First-principles data

## non-crystalline In-Zn oxide of metal composition In:Zn = 2:1, O atom (bonded to 1 In and 2 Zn; 2.63 Å from the defect) at an O vacancy holding two H (charge 0; as two H on metals; the missing O was bonded to 2 In and 2 Zn; nearest metals In at 2.1 Å, Zn at 2.2 Å, Zn at 2.3 Å, In at 2.3 Å and Zn at 3.3 Å)
LAK on r²SCAN geometries results
remark: such values missed their lab check; a learned potential made the glass
quadrupole coupling C_Q of ¹⁷O: 3.65 MHz

## amorphous InGaZnO4 of low density (5.53 g/cm³), O atom (bonded to 1 In, 1 Ga and 1 Zn at 1.84 to 2.17 Å), defect-free, quenched sample 2
HSE06 on r²SCAN geometries results
remark: such values missed their lab check; a learned potential made the glass
quadrupole coupling C_Q of ¹⁷O: 6.00 MHz

## amorphous In-Ga-Zn-O (In:Ga:Zn = 5:1:6), O atom (bonded to 1 In and 3 Zn; 1.70 Å from the defect) at interstitial H (charge +1; as a hydroxyl; nearest metals Zn at 2.2 Å, Zn at 2.3 Å, Zn at 2.4 Å, In at 2.8 Å and In at 2.9 Å)
HSE06 on r²SCAN geometries results
remark: such values missed their lab check; a learned potential made the glass
quadrupole coupling C_Q of ¹⁷O: -3.23 MHz

## amorphous In-Ga-Zn-O (In:Ga:Zn = 2:1:3), O atom (bonded to 3 In and 1 Zn; 2.80 Å from the defect) at an O vacancy (charge +2; the missing O was bonded to 2 In and 1 Zn; nearest metals Zn at 2.1 Å, In at 2.2 Å, In at 2.3 Å, In at 3.3 Å and Zn at 3.5 Å)
HSE06 on r²SCAN geometries results
remark: such values missed their lab check; a learned potential made the glass
quadrupole coupling C_Q of ¹⁷O: 1.83 MHz

## amorphous In-Ga oxide (In:Ga = 1:2), O atom (bonded to 1 In and 2 Ga; 3.47 Å from the defect) at interstitial H (charge +1; as a hydroxyl; nearest metals Ga at 2.5 Å, Ga at 2.6 Å, In at 2.7 Å, Ga at 2.7 Å and In at 2.9 Å)
LAK on r²SCAN geometries results
remark: such values missed their lab check; a learned potential made the glass; includes a lasting rearrangement of the glass
quadrupole coupling C_Q of ¹⁷O: 3.91 MHz

## amorphous In-Ga-Zn-O (In:Ga:Zn = 2:1:2), O atom (bonded to 4 In; 3.42 Å from the defect) at an O vacancy holding one H (charge +1; as H on metal; the missing O was bonded to 2 In, 1 Ga and 1 Zn; nearest metals Zn at 1.9 Å, In at 2.2 Å, Ga at 2.4 Å, In at 2.6 Å and Zn at 3.1 Å)
HSE06 on r²SCAN geometries results
remark: such values missed their lab check; a learned potential made the glass
quadrupole coupling C_Q of ¹⁷O: -0.62 MHz

## amorphous In-Ga-Zn-O (In:Ga:Zn = 3:1:2), O atom (bonded to 3 In and 1 Ga at 2.10 to 2.36 Å), pristine structure from quench run 4
HSE06 on r²SCAN geometries results
remark: such values missed their lab check; a learned potential made the glass
quadrupole coupling C_Q of ¹⁷O: -3.49 MHz

## amorphous In-Ga-Zn-O (In:Ga:Zn = 5:1:3), O atom (bonded to 1 In, 1 Ga and 2 Zn; 2.56 Å from the defect) at an O vacancy (charge 0; the missing O was bonded to 3 In and 1 Ga; nearest metals In at 2.0 Å, In at 2.1 Å, In at 2.3 Å, Ga at 2.6 Å and In at 3.5 Å)
LAK on r²SCAN geometries results
remark: such values missed their lab check; a learned potential made the glass; it may ionize in a larger cell
quadrupole coupling C_Q of ¹⁷O: 3.48 MHz

## non-crystalline Ga-Zn oxide of metal composition Ga:Zn = 1:1, O atom (bonded to 1 Ga and 2 Zn; 3.43 Å from the defect) at an O vacancy (charge +2; the missing O was bonded to 2 Ga and 2 Zn; nearest metals Ga at 1.8 Å, Ga at 2.4 Å, Zn at 2.5 Å, Zn at 2.8 Å and Zn at 2.8 Å)
HSE06 on r²SCAN geometries results
remark: such values missed their lab check; a learned potential made the glass; includes a lasting rearrangement of the glass
quadrupole coupling C_Q of ¹⁷O: -4.71 MHz

## amorphous In-Ga-Zn oxide (In:Ga:Zn = 1:3:6), O atom (bonded to 1 Ga and 2 Zn at 1.83 to 1.92 Å), defect-free, quenched sample 1
HSE06 on r²SCAN geometries results
remark: such values missed their lab check; a learned potential made the glass
quadrupole coupling C_Q of ¹⁷O: 4.60 MHz

## amorphous In-Zn oxide (In:Zn = 1:3), O atom (bonded to 2 In and 2 Zn at 1.89 to 2.26 Å), defect-free, quenched sample 3
r2SCAN results
remark: such values missed their lab check; a learned potential made the glass
quadrupole coupling C_Q of ¹⁷O: 2.25 MHz
field-gradient asymmetry η: 0.30

## non-crystalline In-Zn oxide of metal composition In:Zn = 1:2, O atom (bonded to 1 In and 3 Zn; 2.99 Å from the defect) at interstitial H (charge -1; as a hydroxyl; nearest metals Zn at 2.5 Å, Zn at 2.5 Å, Zn at 2.6 Å, Zn at 2.6 Å and In at 2.7 Å)
HSE06 on r²SCAN geometries results
remark: such values missed their lab check; a learned potential made the glass; it may ionize in a larger cell; metals trap two of the electrons, and in HSE06 such forms are almost never as stable as charge +1
quadrupole coupling C_Q of ¹⁷O: -1.64 MHz